r2SCAN on HSE06 geometries run on hexagonal La2O3 [P-3m1], F on O's site next to a vacancy of O, charge -1, spin 1, on the O site with 6 La at a mean 2.73 Å and the O site with 4 La at a mean 2.39 Å, about Cs symmetry, nucleus: La with 7 O at 2.32 to 2.75 Å, 6.62 Å from the atom with the most spin, mean of 2 alike finished: Voronoi atomic spin population ρ = 0.005 electrons
PBEsol ΔSCF on r2SCAN+rVV10 geometries run on α-cristobalite SiO2(101) with 4.9 single silanols per nm², O atom (in C9H24N3O3Zr; bonded to 2 O) of the adsorbed product of the step O-Zr(NEtMe)3* + O3 → O-Zr(NEtMe)2(NMeCHMe-OOOH)* (earlier: Zr(NEtMe)4 binds at O-H and loses NEtMe as HNEtMe), coverage 0.61 per nm² (remark: its lab check passed, but had no case like this; the product may have lower forms; less sure, as electrons probably drifted into a level that the hole pulls down) finished: O 1s core-level binding energy (CLBE, from the surface's pre-adsorption vacuum level, aligned to one measured peak) = 540.16 eV, binding energy offset of the oxygen 1s photoemission peak from the substrate's own peak = 2.22 eV
HSE06 run on wurtzite AlN [P63mc], Si on Al's site next to Y on Al's site, in its lowest form at each charge (remark: not checked against measurements) finished: hydrostatic strain-induced shift in formation energy for charge state q = 0 at ΔV/V = -1.5% = 213 meV, hydrostatic strain-induced shift in formation energy for charge state q = 0 at ΔV/V = +1.5% = -208 meV, formation energy at -2% (001) biaxial strain relative to the unstrained crystal, q = 0 = 422 meV, strain-induced shift in formation energy for the lowest-energy defect orientation, uniaxial stress along [100], -1% strain, q = 0 = 49 meV, strain-induced shift in formation energy for the lowest-energy defect orientation, uniaxial stress along [100], +1% strain, q = 0 = -102 meV
HSE06 run on HfZrO4 [Pc], Al on Zr's site next to interstitial H, net spin 0 μB at charge 0 and 1 μB at charge -1 (remark: one charge is never the lowest (negative U)) finished: configuration-coordinate difference ΔQ between the q = 0 and q = -1 equilibrium geometries = 2.29 amu^½ Å, largest single-atom relaxation between charge states 0 and -1 = 0.19 Å
r²SCAN run on CoSi2 (cobalt disilicide) [No. 225], pair made of a Co vacancy defect and interstitial Mo (v_Co–Mo_i), in a hole beside the vacant site (remark: not checked against measurements) finished: formation energy relative to that of off-center Mo on Co's site = -0.32 eV, formation energy above that of the most favorable Mo site, at the Co-rich extreme where the formation energy of a native defect falls to zero = 1.22 eV, formation energy above that of the most favorable Mo site, at the Si-rich extreme where the formation energy of a native defect falls to zero = 0.28 eV, formation energy relative to the most stable Mo site, at the midpoint of the chemical potential range = 0.75 eV
r2SCAN+rVV10 run on bilayer of PtSSe (Se-Pt-S from the bottom) on GaS sliding from AbbA BcA to AbbA CaB stacking, stacking sequence read from the bottom up, capital letters denote anions, lattice-matched by strain (remark: not checked against measurements) finished: interlayer binding energy (in AbbA CaB stacking) = 16.49 meV/Å², sliding barrier starting from the AbbA CaB stacking configuration = 17.36 meV per unit cell, sliding barrier per area (out of AbbA CaB stacking) = 1.554 meV/Å², ΔE_slide from AbbA BcA stacking = 11.62 meV per unit cell
r2SCAN on r2SCAN+rVV10 geometries run on Si(100)-(2×1) with two F atoms per dimer, one at each end, N atom (in C2H6N; bonded to 2 C, and to Si of the surface) of reacted HfCp(NMe2)3 (split into C9H17FHfN2 (with F from the slab, with no bond to the surface) and C2H6N (on Si)), coverage 0.85 × 10¹⁴ cm⁻² (remark: other products may be lower) finished: net Bader charge of the nitrogen atom in the ground state = -1.59 e, Bader charge of N with the core hole (hole charge included) = -1.35 e, change in adsorbate Bader electron population from the ground state to the core-hole state (overestimates electron transfer) = 0.22
rev-vdW-DF2 run on Cl loss from adsorbed NiCl2 to give NiCl* and Cl* on the Ni/Si termination of NiSi(111) after preadsorption of 2.6 H atoms nm⁻², surface cell area 1.16 nm² (remark: this method missed its lab check on clean surfaces' barriers; the layer rearranges into a higher form than its reference, and a lower one may exist) finished: activation barrier for the back reaction starting from separately adsorbed products = 0.73 eV, transition-state energy relative to the gas-phase reactant = -3.47 eV, difference in gas-referenced transition-state energy between the covered and clean surfaces (covered − clean) = 0.47 eV
r2SCAN ΔSCF on r2SCAN+rVV10 geometries run on fluorinated monoclinic HfO2(-111), with 18.3 F per nm², F atom (bonded to W, and to Hf of the surface) of intact adsorbed WF6, coverage 0.76 per nm² (remark: not checked against measurements; the surface is metastable, as it has a lower form; a bond of the surface opens) finished: ΔBE(F 1s) vs. F bonded to W in WF6(g) = 0.03 eV, F 1s binding-energy shift excluding final-state relaxation, relative to F bound to W in gaseous WF6 = 1.13 eV, electronic relaxation part of the fluorine 1s XPS shift, referenced to F attached to W in WF6 vapour = -1.10 eV
DD-PBE0 on r2SCAN geometries run on rhodium interstitial in amorphous TiO2, in charge state +3, E_F = (E_VBM + E_CBM)/2, averaged over the most favourable site per cell (remark: not checked against measurements; a learned potential made the glass) finished: E_sol vs. isolated Rh atom = -5.53 eV
TASK on r2SCAN geometries run on hydrogen-doped anatase TiO2 (I41/amd), 3.12% O-site substitution, 1.8×10²¹ cm⁻³, neutral dopants arranged periodically, fixed undoped r2SCAN cell, without spin-orbit interaction (remark: not checked against measurements) finished: E_F − E_C (rigid-band approximation, undoped host at the same electron concentration) = 0.431 eV, DOS(E_F) of the pristine host under equivalent rigid-band electron doping = 8.7e+21 per eV per cm³
LAK on r2SCAN geometries run on amorphous In-Ga-Zn-O (In:Ga:Zn = 2:1:3), O atom (bonded to 1 In, 1 Ga and 1 Zn; 3.25 Å from the defect) at interstitial H (charge -1; as a hydroxyl; nearest metals Zn at 2.5 Å, Zn at 2.6 Å, In at 2.8 Å, Ga at 3.0 Å and In at 3.2 Å) (remark: such values missed their lab check; a learned potential made the glass; it may ionize in a larger cell; metals trap two of the electrons, and in HSE06 such forms are almost never as stable as charge +1; includes a lasting rearrangement of the glass) finished: electric quadrupole coupling constant C_Q of the O-17 nucleus = 4.74 MHz